Relaxed structures from a DFT study of interstitial Ni at the As core of the perfect 60° dislocation in GaAs (F-43m)

They can include metastable forms and reference structures, such as a clean host or a free molecule. Learned potentials proposed many of the starting structures, and made any amorphous part.

The defect in the dipole's cell (As288Ga288Ni, charge -2), relaxed in r2SCAN:
577
Lattice="18.9511 -19.7375 -0.8986 22.6495 19.7375 0.508 0 0 16.0337" pbc="T T T"
As 24.818 -0.432 -0.244
As 23.023 -3.712 0.007
Ga 18.352 -2.924 0.015
Ga 25.327 -2.868 0
Ga 23.187 -6.173 0.141
As 20.643 -16.864 0.215
Ga 23.016 -16.025 0.209
As 23.185 -13.56 0.236
Ga 25.545 -12.757 0.248
As 25.605 -10.271 0.225
Ga 20.93 -9.459 0.229
As 20.882 -7.001 0.174
As 27.96 -6.913 0.196
As 16.15 -3.851 0.198
As 30.349 -3.434 0.171
Ga 16.121 -16.04 0.274
As 16.275 -13.587 0.338
Ga 18.58 -12.751 0.275
As 18.628 -10.299 0.283
Ga 27.95 -9.426 0.259
Ga 16.311 -6.263 0.273
Ga 30.305 -5.981 0.273
Ga 14.072 -9.5 0.412
As 14.036 -7.082 0.444
As 11.235 -0.556 0.417
As 11.784 -10.296 0.531
Ga 11.757 -2.975 0.522
Ga 32.884 -2.738 0.496
As 7.186 -7.031 0.747
Ga 9.501 -6.333 0.653
As 40.439 -0.44 0.668
As 33.524 -0.318 0.722
Ga 35.926 0.438 0.68
As 9.548 -3.943 0.779
As 36.464 2.864 0.842
Ga 5.178 -2.858 0.896
Ga 32.129 3.961 1.014
Ga 34.438 7.035 0.974
As 5.712 -0.44 1.085
Ga 8.125 0.33 1.091
Ga 1.203 0.438 1.056
As 8.776 2.745 1.127
As 32.125 6.354 1.073
As 29.891 3.115 1.169
Ga 11.287 3.437 1.21
As 11.298 5.998 1.214
Ga 29.823 10.295 1.182
Ga 13.637 6.911 1.308
Ga 27.56 7.085 1.259
As 13.655 9.435 1.261
As 27.528 9.507 1.274
Ga 15.999 10.262 1.342
As 16.202 2.76 1.413
Ga 25.444 3.739 1.406
As 18.384 6.116 1.393
As 25.312 6.188 1.355
Ga 20.693 6.959 1.398
As 20.663 9.425 1.376
Ga 22.968 10.271 1.357
As 23.03 12.73 1.389
As 16.068 12.751 1.351
Ga 18.426 13.551 1.399
Ga 25.333 13.587 1.356
As 25.511 16.039 1.435
As 14.463 -0.792 1.459
As 23.206 2.855 1.494
Ga 18.51 3.64 1.462
As 18.632 16.015 1.461
Ga 21.002 16.86 1.476
Ga 16.619 0.291 1.616
As 21.356 -0.452 1.732
Ga 23.611 0.414 1.717
As 28.273 -0.356 1.765
As 19.54 -3.734 2.045
As 26.61 -3.652 2.046
Ga 21.809 -2.889 1.987
Ga 30.282 0.881 2.02
Ga 28.959 -2.761 2.11
Ga 19.533 -16.03 2.228
Ga 22.035 -12.737 2.243
As 22.093 -10.273 2.234
Ga 24.422 -9.45 2.221
As 24.393 -6.977 2.16
Ga 19.713 -6.186 2.179
Ga 26.719 -6.129 2.176
Ga 15.018 -3.026 2.224
As 17.199 -16.887 2.265
As 19.708 -13.573 2.272
As 29.117 -10.316 2.275
Ga 17.494 -9.494 2.305
As 17.447 -7.058 2.281
As 31.481 -6.889 2.303
Ga 15.177 -12.744 2.361
As 15.202 -10.312 2.401
Ga 12.876 -6.302 2.466
Ga 33.859 -6.123 2.451
As 12.798 -3.905 2.494
As 34.029 -3.643 2.504
Ga 10.635 -9.531 2.559
As 10.613 -7.135 2.628
Ga 36.46 -2.868 2.573
As 36.989 -0.437 2.674
Ga 39.361 0.414 2.681
Ga 6.081 -6.206 2.773
Ga 8.48 -3.095 2.814
Ga 32.569 0.713 2.766
As 6.176 -3.776 2.872
Ga 35.454 3.777 2.868
As 33.163 3.075 2.986
As 35.534 6.202 2.956
As 9.063 -0.731 3.114
As 2.279 -0.418 3.054
Ga 4.653 0.437 3.088
As 5.193 2.864 3.109
Ga 7.632 3.626 3.138
Ga 30.988 7.11 3.102
As 12.652 2.644 3.21
Ga 28.76 3.906 3.187
As 7.753 6.115 3.152
As 28.708 6.316 3.246
Ga 10.134 6.894 3.206
As 30.961 9.512 3.163
Ga 12.489 10.321 3.247
Ga 13.143 0.137 3.278
As 14.866 6.095 3.33
Ga 26.392 10.307 3.293
As 26.431 12.743 3.343
As 26.594 2.912 3.415
Ga 14.959 3.602 3.373
As 21.873 6.148 3.407
Ga 17.194 6.945 3.384
Ga 24.154 7 3.362
As 17.177 9.426 3.353
As 24.112 9.451 3.353
Ga 19.505 10.252 3.38
As 19.575 12.719 3.4
Ga 21.903 13.559 3.403
As 19.747 2.838 3.495
Ga 22.024 3.689 3.479
As 22.106 16.017 3.469
Ga 24.438 16.887 3.454
As 17.882 -0.474 3.691
Ga 20.14 0.39 3.692
Ga 27.045 0.493 3.718
As 24.817 -0.432 3.763
As 23.025 -3.711 4.02
Ga 18.361 -2.894 4.03
Ga 25.328 -2.867 4.009
As 20.642 -16.864 4.224
Ga 23.015 -16.026 4.218
As 23.185 -13.561 4.244
As 25.606 -10.273 4.231
Ga 20.93 -9.46 4.24
As 20.885 -7.001 4.189
As 27.961 -6.917 4.201
Ga 23.188 -6.172 4.152
As 16.158 -3.828 4.215
As 30.349 -3.435 4.178
Ga 16.119 -16.042 4.284
Ga 18.579 -12.755 4.289
Ga 25.547 -12.761 4.251
As 18.63 -10.305 4.304
Ga 27.952 -9.432 4.26
Ga 16.294 -6.252 4.293
Ga 30.305 -5.982 4.278
As 16.274 -13.588 4.351
Ga 14.072 -9.501 4.425
As 14.025 -7.084 4.447
As 11.167 -0.649 4.391
As 11.783 -10.295 4.542
Ga 11.658 -3.033 4.474
Ga 32.884 -2.739 4.503
Ga 9.48 -6.37 4.659
As 40.44 -0.441 4.676
As 33.523 -0.318 4.731
Ga 35.925 0.437 4.688
As 7.166 -7.049 4.754
As 9.476 -3.987 4.786
Ga 5.182 -2.857 4.9
As 36.463 2.863 4.85
Ga 32.128 3.962 5.024
Ga 34.438 7.035 4.984
As 5.723 -0.441 5.09
Ga 8.144 0.335 5.088
Ga 1.206 0.437 5.065
As 8.817 2.745 5.131
As 32.124 6.354 5.082
As 29.89 3.116 5.179
Ga 11.362 3.425 5.199
As 11.313 5.987 5.217
Ga 29.813 10.28 5.19
Ga 13.646 6.914 5.311
Ga 27.556 7.079 5.266
As 13.658 9.437 5.268
As 27.52 9.499 5.282
Ga 16.002 10.264 5.349
As 16.239 2.814 5.43
Ga 25.442 3.738 5.413
As 18.398 6.137 5.402
As 25.308 6.185 5.363
Ga 20.704 6.972 5.407
As 20.669 9.435 5.384
Ga 22.973 10.276 5.365
As 23.033 12.734 5.397
As 16.069 12.752 5.359
Ga 18.428 13.552 5.407
Ga 25.336 13.589 5.363
As 25.514 16.04 5.441
As 14.439 -0.578 5.495
As 23.203 2.856 5.5
Ga 18.542 3.669 5.477
As 18.633 16.015 5.469
Ga 21.003 16.86 5.485
Ga 16.663 0.364 5.648
As 21.36 -0.449 5.737
Ga 23.614 0.416 5.725
As 28.273 -0.355 5.773
Ga 21.809 -2.885 5.999
Ga 30.282 0.882 6.029
As 19.539 -3.726 6.056
As 26.61 -3.649 6.054
Ga 14.947 -2.934 6.142
Ga 28.96 -2.761 6.117
Ga 19.531 -16.031 6.238
Ga 22.034 -12.736 6.25
As 22.094 -10.272 6.244
Ga 24.423 -9.449 6.227
As 24.394 -6.976 6.168
Ga 19.71 -6.179 6.187
Ga 26.719 -6.125 6.179
As 17.199 -16.889 6.274
As 19.708 -13.574 6.284
As 29.119 -10.312 6.276
Ga 17.491 -9.483 6.318
As 17.439 -7.043 6.294
As 31.483 -6.885 6.31
Ga 15.177 -12.74 6.373
As 15.201 -10.306 6.415
Ga 12.879 -6.271 6.461
Ga 33.861 -6.121 6.458
As 12.762 -3.858 6.459
As 34.03 -3.641 6.512
Ga 10.639 -9.52 6.57
As 10.618 -7.12 6.638
Ga 36.461 -2.867 6.581
As 36.989 -0.437 6.682
Ga 39.361 0.413 6.689
Ga 6.079 -6.204 6.782
Ga 8.468 -3.088 6.829
Ga 32.569 0.714 6.775
As 6.167 -3.773 6.884
Ga 35.455 3.777 6.877
As 33.163 3.076 6.995
As 35.535 6.203 6.966
As 9.058 -0.721 7.128
As 2.286 -0.418 7.062
Ga 4.663 0.437 7.092
As 5.203 2.865 7.112
Ga 7.646 3.628 7.13
Ga 30.99 7.115 7.111
Ga 28.76 3.909 7.196
As 7.757 6.117 7.154
Ga 10.138 6.896 7.2
As 30.965 9.518 7.172
As 12.664 2.704 7.252
As 14.875 6.116 7.341
As 28.71 6.319 7.255
Ga 12.49 10.327 7.251
Ga 26.394 10.309 7.302
Ga 13.138 0.231 7.364
As 26.594 2.914 7.423
Ga 14.985 3.629 7.392
As 21.88 6.155 7.416
Ga 17.203 6.96 7.393
Ga 24.159 7.004 7.372
As 17.182 9.437 7.362
As 24.114 9.455 7.363
Ga 19.511 10.259 7.389
As 19.579 12.724 7.409
As 26.431 12.745 7.352
Ga 21.907 13.562 7.412
As 19.761 2.851 7.509
Ga 22.036 3.697 7.491
As 22.11 16.02 7.478
Ga 24.444 16.888 7.462
As 17.904 -0.454 7.702
Ga 20.162 0.404 7.7
Ga 27.046 0.495 7.728
As 24.818 -0.43 7.772
As 23.024 -3.71 8.03
Ga 18.344 -2.883 8.031
Ga 25.328 -2.867 8.019
As 20.644 -16.867 8.229
Ga 23.016 -16.025 8.218
As 23.186 -13.56 8.248
As 25.607 -10.269 8.235
Ga 20.931 -9.456 8.248
As 20.883 -6.997 8.196
As 27.96 -6.906 8.204
Ga 23.188 -6.171 8.16
As 16.106 -3.752 8.174
As 30.35 -3.431 8.187
Ga 16.12 -16.041 8.293
Ga 25.545 -12.757 8.251
Ga 18.58 -12.749 8.299
As 18.629 -10.295 8.314
Ga 27.948 -9.415 8.255
Ga 16.276 -6.193 8.285
Ga 30.307 -5.978 8.285
As 16.276 -13.587 8.36
Ga 14.069 -9.478 8.432
As 11.156 -0.627 8.41
As 11.786 -10.289 8.55
As 14.017 -7.053 8.452
Ga 11.657 -3.004 8.467
Ga 32.886 -2.737 8.512
Ga 9.482 -6.355 8.67
As 40.44 -0.44 8.683
As 33.524 -0.317 8.739
Ga 35.926 0.437 8.697
As 7.17 -7.041 8.764
As 9.483 -3.968 8.797
Ga 5.182 -2.851 8.915
As 36.463 2.864 8.86
Ga 32.129 3.965 9.032
Ga 34.44 7.04 8.992
As 5.726 -0.436 9.103
Ga 1.205 0.436 9.07
Ga 8.151 0.355 9.107
As 8.816 2.765 9.139
As 32.127 6.357 9.091
As 29.891 3.119 9.188
Ga 11.351 3.476 9.213
As 11.308 6.024 9.225
Ga 29.818 10.286 9.199
Ga 13.648 6.935 9.318
Ga 27.559 7.083 9.276
As 13.66 9.452 9.276
As 27.524 9.504 9.292
As 16.25 2.833 9.445
Ga 25.447 3.741 9.424
As 18.405 6.149 9.412
As 25.312 6.189 9.373
Ga 20.711 6.979 9.416
As 20.673 9.441 9.394
Ga 16.006 10.273 9.358
Ga 22.977 10.28 9.375
As 23.036 12.737 9.407
As 16.071 12.759 9.368
Ga 18.43 13.556 9.416
Ga 25.339 13.591 9.374
As 14.466 -0.548 9.49
As 23.209 2.859 9.511
Ga 18.553 3.683 9.489
As 18.635 16.018 9.478
As 25.516 16.042 9.454
Ga 21.006 16.861 9.493
As 21.361 -0.444 9.75
Ga 16.69 0.386 9.656
Ga 23.617 0.418 9.736
As 28.275 -0.354 9.782
Ga 21.799 -2.882 10.004
Ga 30.283 0.885 10.037
As 19.523 -3.719 10.059
As 26.613 -3.651 10.063
Ga 28.961 -2.759 10.127
Ga 19.535 -16.033 10.244
As 22.098 -10.274 10.249
Ga 24.426 -9.45 10.234
As 24.397 -6.977 10.175
Ga 19.704 -6.173 10.192
Ga 26.722 -6.128 10.191
Ga 14.95 -2.907 10.171
As 17.201 -16.889 10.282
As 19.713 -13.577 10.288
Ga 22.039 -12.738 10.257
As 29.11 -10.274 10.275
Ga 17.484 -9.455 10.319
As 17.423 -7.005 10.291
As 31.483 -6.878 10.32
Ga 15.178 -12.733 10.377
As 15.201 -10.296 10.417
Ga 12.877 -6.245 10.475
Ga 33.862 -6.118 10.468
As 12.756 -3.823 10.462
As 34.03 -3.639 10.521
Ga 10.643 -9.515 10.578
As 10.623 -7.113 10.645
Ga 36.462 -2.866 10.59
As 36.99 -0.437 10.691
Ga 39.362 0.413 10.697
Ga 6.092 -6.19 10.794
Ga 8.497 -3.057 10.849
Ga 32.57 0.715 10.784
As 6.189 -3.754 10.895
Ga 35.456 3.78 10.885
As 33.164 3.078 11.004
As 35.537 6.207 10.974
As 2.279 -0.416 11.07
Ga 4.65 0.441 11.096
As 5.193 2.87 11.117
Ga 7.627 3.638 11.133
Ga 30.993 7.119 11.12
As 9.053 -0.662 11.186
Ga 28.762 3.912 11.206
As 7.749 6.129 11.158
Ga 10.112 6.957 11.181
As 30.969 9.523 11.18
As 12.645 2.766 11.258
As 14.877 6.138 11.347
As 28.712 6.322 11.264
Ga 12.492 10.337 11.26
Ga 26.399 10.316 11.312
Ga 13.24 0.321 11.357
As 26.596 2.915 11.433
Ga 14.981 3.658 11.395
As 21.882 6.158 11.427
Ga 17.208 6.969 11.402
Ga 24.161 7.008 11.381
As 17.184 9.444 11.372
As 24.119 9.459 11.372
Ga 19.513 10.263 11.398
As 19.58 12.727 11.418
As 26.441 12.754 11.362
Ga 21.907 13.563 11.421
As 19.763 2.855 11.519
Ga 22.038 3.7 11.501
As 22.109 16.02 11.488
Ga 24.443 16.888 11.473
As 17.893 -0.446 11.721
Ga 20.155 0.406 11.712
Ga 27.047 0.496 11.737
As 24.82 -0.431 11.781
As 23.024 -3.712 12.031
Ga 18.337 -2.879 12.041
Ga 25.328 -2.868 12.025
As 20.644 -16.866 12.239
Ga 23.016 -16.024 12.231
As 25.606 -10.269 12.248
As 20.884 -7 12.196
As 27.962 -6.91 12.22
Ga 23.189 -6.173 12.165
As 16.09 -3.714 12.225
As 30.35 -3.432 12.196
Ga 16.121 -16.04 12.299
As 23.188 -13.56 12.26
Ga 18.581 -12.751 12.298
Ga 25.547 -12.756 12.264
As 18.631 -10.298 12.304
Ga 20.933 -9.459 12.252
Ga 27.95 -9.423 12.279
Ga 16.276 -6.164 12.301
Ga 30.306 -5.978 12.298
As 11.261 -0.615 12.343
As 16.277 -13.586 12.363
Ga 14.072 -9.474 12.435
As 14.024 -7.046 12.455
Ga 11.68 -3.032 12.516
Ga 32.885 -2.737 12.521
As 11.788 -10.284 12.558
Ga 9.495 -6.351 12.679
As 40.44 -0.441 12.693
As 33.525 -0.317 12.747
Ga 35.927 0.438 12.705
As 7.18 -7.036 12.774
As 9.489 -3.962 12.813
Ga 5.188 -2.851 12.926
As 36.465 2.864 12.866
Ga 32.13 3.966 13.041
Ga 34.441 7.044 13.001
As 5.71 -0.429 13.105
Ga 1.204 0.437 13.081
As 8.789 2.786 13.142
As 32.128 6.359 13.1
Ga 8.117 0.363 13.175
As 29.892 3.119 13.196
Ga 11.27 3.633 13.154
As 11.278 6.121 13.2
Ga 29.821 10.291 13.207
Ga 13.649 6.944 13.326
Ga 27.56 7.085 13.285
As 13.659 9.458 13.287
As 27.527 9.506 13.301
As 16.244 2.829 13.436
Ga 25.445 3.741 13.433
As 18.4 6.147 13.422
As 25.312 6.189 13.381
Ga 20.707 6.977 13.426
As 20.671 9.439 13.403
Ga 16.006 10.274 13.368
Ga 22.976 10.279 13.384
As 23.036 12.736 13.415
As 16.071 12.759 13.378
Ga 18.43 13.555 13.426
Ga 25.339 13.592 13.382
As 14.43 -0.51 13.5
As 23.207 2.857 13.521
Ga 18.549 3.681 13.498
As 18.633 16.017 13.487
As 25.52 16.043 13.462
Ga 21.003 16.861 13.502
Ga 16.666 0.386 13.682
Ga 23.616 0.415 13.743
As 21.362 -0.451 13.755
As 28.274 -0.354 13.791
Ga 21.804 -2.889 14.008
Ga 30.283 0.884 14.046
As 19.533 -3.733 14.056
As 26.611 -3.651 14.071
Ga 28.96 -2.76 14.136
Ga 24.424 -9.451 14.246
As 24.394 -6.977 14.184
Ga 19.71 -6.185 14.195
Ga 26.72 -6.128 14.201
As 17.201 -16.888 14.29
Ga 19.534 -16.03 14.252
As 19.71 -13.573 14.295
Ga 22.037 -12.737 14.267
As 22.095 -10.273 14.258
As 29.115 -10.298 14.303
Ga 17.49 -9.481 14.314
As 17.437 -7.041 14.277
As 31.482 -6.882 14.33
Ga 14.971 -2.905 14.285
Ga 15.178 -12.738 14.382
As 15.201 -10.303 14.419
Ga 12.904 -6.277 14.5
Ga 33.86 -6.119 14.478
As 12.778 -3.843 14.487
As 34.029 -3.64 14.53
Ga 12.337 0.507 14.533
Ga 10.644 -9.511 14.586
Ga 36.46 -2.866 14.599
As 10.632 -7.108 14.657
As 36.989 -0.436 14.7
Ga 39.361 0.414 14.706
Ga 6.083 -6.203 14.802
Ga 32.57 0.714 14.791
As 6.18 -3.773 14.905
Ga 8.481 -3.08 14.866
Ga 35.456 3.778 14.892
As 33.165 3.076 15.011
As 35.536 6.204 14.98
As 2.279 -0.418 15.08
Ga 4.651 0.44 15.112
As 5.195 2.868 15.131
As 12.508 2.858 15.144
Ga 30.993 7.12 15.128
As 9.063 -0.723 15.161
Ga 7.63 3.645 15.153
Ga 28.762 3.912 15.214
As 7.749 6.13 15.177
Ga 10.123 6.92 15.238
As 30.97 9.525 15.189
As 28.713 6.322 15.272
Ga 12.49 10.33 15.276
Ga 26.395 10.309 15.32
As 26.596 2.915 15.441
Ga 14.953 3.581 15.386
As 14.846 6.085 15.355
As 21.876 6.148 15.434
Ga 17.183 6.939 15.412
Ga 24.156 7.001 15.39
As 17.172 9.422 15.38
As 24.114 9.452 15.38
Ga 19.502 10.25 15.407
As 19.574 12.717 15.427
As 26.434 12.745 15.37
Ga 21.903 13.558 15.429
Ni 13.365 -1.318 15.502
As 19.752 2.835 15.525
Ga 22.028 3.689 15.509
As 22.106 16.017 15.495
Ga 24.44 16.887 15.479
As 17.895 -0.492 15.715
Ga 20.148 0.386 15.716
Ga 27.045 0.495 15.745
